Computed values

We ran r²SCAN on the (11-20) surface of YPd<sub>2</sub>ZnGa<sub>2</sub> [P-3m1] (8.5 Å slab) and found that its work function is 4.29 eV.
When Vac<sub>Br</sub><sup>0</sup> in Ba<sub>2</sub>CN<sub>2</sub>BrI [Cm] (28-atom host supercell) is calculated with DD-r2SCANH, the computed maximum gap around the Fermi energy is 3.898 eV, the computed E<sub>LUMO</sub> − E<sub>HOMO</sub> is 1.772 eV, the net spin magnetisation per cell is 1 Bohr magnetons and the largest local magnetic moment (spin contribution) is 0.017 Bohr magnetons.
When the (010) surface of Ni<sub>2</sub>AlP [P2<sub>1</sub>/c] (10.9 Å slab) is calculated with HISS, the work function is 4.90 eV.
We ran PBEsol+DMFT on CoPtNi<sub>6</sub> [P4/mmm] and found that its largest screened d-shell local moment in the paramagnetic phase is 1.430 Bohr magnetons and its maximum short-time (τ = 0) d-shell moment is 1.802 Bohr magnetons.
We ran HISS on BaMoO3 [P63/mmc] and found that its DOS near E<sub>F</sub> (about ±0.4 eV) is 0.318 states/eV per atom.
When a neutral Ge-on-Ni antisite (5-fold site) in La2Ni3IrGe4 [P4mm] (30-atom cell) is calculated with r²SCAN, the DOS near E<sub>F</sub> (about ±0.4 eV) is 0.598 states/eV per atom.
When Ca5Pd2 [C2/c] is calculated with HSE06 (remark: doubtful: it includes the strain energy of another functional's geometry), the enthalpy of formation is -0.53 eV/atom.
We ran mBEEF on Cs<sub>2</sub>TcBr<sub>6</sub> [Fm-3m] and found that its enthalpy of formation is -1.22 eV/atom.
We ran WC on Vac<sub>As</sub><sup>0</sup> in ZnMnAsO [P4/nmm] (pure-element reservoirs, 32-atom supercell) (remark: doubtful: it includes the strain energy of another functional's geometry) and found that its formation energy E<sub>f</sub> is 1.27 eV.
We ran r²SCAN on W<sub>2</sub>PtPd<sub>3</sub> [Pmm2] and found that its DOS near E<sub>F</sub> (about ±0.2 eV) is 0.539 states/eV per atom.
When the (100) surface of MgCo<sub>2</sub>B<sub>2</sub> [I4/mmm] (3.4 Å slab) is calculated with SCAN+rVV10 (remark: doubtful: it includes the strain energy of another functional's geometry), the surface energy is 2.77 J/m^2.
When TiCu3Al2 [P63/mmc] is calculated with HISS, the DOS near E<sub>F</sub> (about ±0.4 eV) is 0.351 states/eV per atom.
We ran r²SCAN on the (100) surface of Li<sub>3</sub>NbO<sub>4</sub> [I4/mmm] (8.2 Å slab) and found that its computed bandgap is 3.27 eV.
We ran HSE06+D3(BJ) on Zr2TaSe6 [R-3] (remark: doubtful: it includes the strain energy of another functional's geometry) and found that its enthalpy of formation is -1.28 eV/atom.
When CsZnBr<sub>3</sub> [C2/m] is calculated with r²SCAN, the hole effective mass (harmonic mean over directions) is 1.300 m_e.
We ran r²SCAN on Co substituting for Fe in WFe4Zn [F-43m] (1 in 16) and found that its lattice parameter a is 6.694 angstrom, its avg. dopant–NN distance (6 neighbors) is 2.358 angstrom and its atomic volume change ΔΩ/Ω<sub>0</sub> is 0.088 %.